Simulation summary

crystal; symmetry; case; functional; remark; result
Si2 Ti1; -; slab cut parallel to the (001) plane, about 11 Å thick, with Zr for the outermost Ti; LDA; -; mean density of states in a window of roughly ±0.2 eV centred on E_F 0.475 states/eV per atom
L12 PdCu3; Pm-3m; (111) surface, 4.3 Å film; LDA; -; mean density of states in a window of roughly ±0.2 eV centred on E_F 0.434 states/eV per atom
delta-Ni₂Si (1 0 0) surface; -; 5.0 Å film; r2SCAN; -; mean density of states in a window of roughly ±0.2 eV centred on E_F 0.699 states/eV per atom
Hg1 Mn2 S3; Imm2; -; PBE; doubtful; "mean density of states in a window of roughly ±0.2 eV centred on E_F 0.051 states/eV per atom; spin polarization near E_F -4.64 %"
Al1 Co2 Pt1 (1 1 0) surface; Pmmm; 4.3 Å film; PBE; -; "mean density of states in a window of roughly ±0.2 eV centred on E_F 1.332 states/eV per atom; spin polarization near E_F -74.69 %; maximum site-projected spin moment 1.617 μ_B"
MoGeSi; I4mm; (100) surface, 6.6 Å film; PBEsol; -; mean density of states in a window of roughly ±0.2 eV centred on E_F 0.767 states/eV per atom
NiCu5; C2/m; (100) surface, 11.4 Å film; r2SCAN; -; mean density of states in a window of roughly ±0.2 eV centred on E_F 0.422 states/eV per atom
Sb2 Ta1 (0 0 1) surface; C2/m; 14.3 Å film; PBEsol; -; mean density of states in a window of roughly ±0.2 eV centred on E_F 0.417 states/eV per atom
Mg1 Pd1; -; slab cut parallel to the (110) plane, about 9 Å thick, with Ca for the outermost Mg; PBE; doubtful; mean density of states in a window of roughly ±0.2 eV centred on E_F 0.402 states/eV per atom
Mn1 Pt3; -; slab cut parallel to the (111) plane, about 9 Å thick; r2SCAN; -; "mean density of states in a window of roughly ±0.2 eV centred on E_F 0.833 states/eV per atom; spin polarization near E_F -8.90 %; maximum site-projected spin moment 4.172 μ_B"
PtPdS4; P2/m; -; optB88-vdW; -; mean density of states in a window of roughly ±0.2 eV centred on E_F 0.212 states/eV per atom
hexagonal Ni₃N (112̄0) surface; -; 6.9 Å film; PBEsol; doubtful; mean density of states in a window of roughly ±0.2 eV centred on E_F 0.826 states/eV per atom
Mo1 N2 Ti1 (101̄0) surface; P3̄m1; 12.2 Å film; rVV10; -; mean density of states in a window of roughly ±0.2 eV centred on E_F 0.427 states/eV per atom
Pb1 Th1 (112̄0) surface; R3̄m; 7.0 Å film; PBEsol; -; mean density of states in a window of roughly ±0.2 eV centred on E_F 1.047 states/eV per atom
Ge1 Si1 Ti2; C2/m; -; PBE; -; "mean density of states in a window of roughly ±0.2 eV centred on E_F 0.546 states/eV per atom; mean Fermi velocity ⟨v_F⟩ 3.360 10⁵ m/s"
NbMo; Pm-3m; (110) surface, 6.8 Å film; RPBE; -; mean density of states in a window of roughly ±0.2 eV centred on E_F 1.169 states/eV per atom
Pt2GeSi; Pmma; -; vdW-DF-C09; -; mean density of states in a window of roughly ±0.2 eV centred on E_F 0.168 states/eV per atom
Au2 Cu1 (0001) surface; P3̄m1; 13.3 Å film; PBEsol; -; mean density of states in a window of roughly ±0.2 eV centred on E_F 0.291 states/eV per atom
TiNbCu2; P4mm; (110) surface, 6.6 Å film; r2SCAN; -; mean density of states in a window of roughly ±0.2 eV centred on E_F 0.927 states/eV per atom
FeSb2; Pnnm; (010) surface, 6.4 Å film; r2SCAN; doubtful; mean density of states in a window of roughly ±0.2 eV centred on E_F 0.336 states/eV per atom
face-centered cubic Rh (1 1 1) surface; -; 10.9 Å film; PBE+SOC; -; mean density of states in a window of roughly ±0.2 eV centred on E_F 1.539 states/eV per atom
Ag1 Al1 (112̄0) surface; P6̄m2; 5.8 Å film; revPBE+D3(BJ); doubtful; mean density of states in a window of roughly ±0.2 eV centred on E_F 0.325 states/eV per atom
Mo1 Si6 Ti2; C222; -; PBEsol; -; mean density of states in a window of roughly ±0.2 eV centred on E_F 0.290 states/eV per atom
Bi1 Na1; -; slab cut parallel to the (110) plane, about 14 Å thick ({100} on the underlying cubic axes), with Cd for the outermost Na; LDA; doubtful; mean density of states in a window of roughly ±0.2 eV centred on E_F 0.465 states/eV per atom